First-principles data

compound	case	method	remark	result
metathesis reaction BBr2CH3 + Al(CH3)3 → BBr(CH3)2 + Al(CH3)2Br in the gas phase	-	ωB97X-D3(BJ)	-	activation entropy at 298 K and 1 bar relative to the separated reactants on the singlet surface -190.4 J/(mol K); ZPVE term in the enthalpy barrier for the singlet channel with respect to infinitely separated reactants 7.2 kJ mol⁻¹
gas-phase reaction InMe2(NiPr2) → InMe2(NHiPr) + propene	-	PBE0-D3(BJ)	not checked against measurements	STS − S_reactants at 298 K and 1 bar, single step 5 J/(mol K)
abstraction reaction RhH(CO)4 + Br → Rh(CO)4 + HBr in the gas phase	-	ωB97X-D3(BJ)	-	S(TS) − S(separated reactants) at 298 K and 1 bar on the doublet spin surface -102.4 J/(mol K); zero-point energy correction to the activation enthalpy from separated reactants (doublet pathway) -7.8 kJ mol⁻¹
InH2(CH3) + H2 → InH3 + CH4 (gas-phase protonolysis)	-	ωB97X-D3(BJ)	-	activation entropy at 298 K and 1 bar relative to the separated reactants on the singlet surface -121.9 J/(mol K); ZPVE term in the enthalpy barrier for the singlet channel with respect to infinitely separated reactants 10.8 kJ mol⁻¹
In(CH3)Cl2 + HCl → InCl3 + CH4 (gas-phase protonolysis)	-	ωB97X-D3(BJ)	-	activation entropy at 298 K and 1 bar relative to the separated reactants on the singlet surface -147.3 J/(mol K); ZPVE term in the enthalpy barrier for the singlet channel with respect to infinitely separated reactants -1.2 kJ mol⁻¹
gas-phase abstraction Ni(Me-amd)2 + H → Ni(CH3NC(CH2)NCH3)(Me-amd) + H2	Me-amd: N,N'-dimethylacetamidinate	ωB97X-D3(BJ)	-	S(TS) − S(separated reactants) at 298 K and 1 bar on the doublet spin surface -94.4 J/(mol K); zero-point energy correction to the activation enthalpy from separated reactants (doublet pathway) -6.6 kJ mol⁻¹
the gas-phase protolysis WOCl3I + HI → WOCl2I2 + HCl	-	ωB97X-D3(BJ)	-	activation entropy at 298 K and 1 bar relative to the separated reactants on the singlet surface -157.5 J/(mol K); ZPVE term in the enthalpy barrier for the singlet channel with respect to infinitely separated reactants -0.7 kJ mol⁻¹
the gas-phase protolysis RhCl3 + PH3 → Rh(PH2)Cl2 + HCl	-	ωB97X-D3(BJ)	a ground state's spin is unsure	activation entropy at 298 K and 1 bar relative to the separated reactants on the singlet surface -153.1 J/(mol K); ZPVE term in the enthalpy barrier for the singlet channel with respect to infinitely separated reactants 0.2 kJ mol⁻¹
gas-phase abstraction Rh(MeCp)(chd) + CH3 → Rh(cyclo[CH2CHCHCHCHCH])(MeCp) + CH4	chd: 1,3-cyclohexadiene	ωB97X-D3(BJ)	-	S(TS) − S(separated reactants) at 298 K and 1 bar on the doublet spin surface -132.8 J/(mol K); zero-point energy correction to the activation enthalpy from separated reactants (doublet pathway) -3.7 kJ mol⁻¹
gas-phase protolysis YCp3 + HCl → YCp2Cl + CpH	-	ωB97X-D3(BJ)	-	activation entropy at 298 K and 1 bar relative to the separated reactants on the singlet surface -134.5 J/(mol K); ZPVE term in the enthalpy barrier for the singlet channel with respect to infinitely separated reactants -1.1 kJ mol⁻¹
the gas-phase protolysis Al(CH3)3 + (CH3)2NNH2 → Al(CH3N(CH3)NH)(CH3)2 + CH4	-	ωB97X-D3(BJ)	-	activation entropy at 298 K and 1 bar relative to the separated reactants on the singlet surface -181.1 J/(mol K); ZPVE term in the enthalpy barrier for the singlet channel with respect to infinitely separated reactants -4.1 kJ mol⁻¹
TaI5 + H2O2 → Ta(OOH)I4 + HI (gas-phase protonolysis)	-	ωB97X-D3(BJ)	-	activation entropy at 298 K and 1 bar relative to the separated reactants on the singlet surface -174.4 J/(mol K); ZPVE term in the enthalpy barrier for the singlet channel with respect to infinitely separated reactants -9.4 kJ mol⁻¹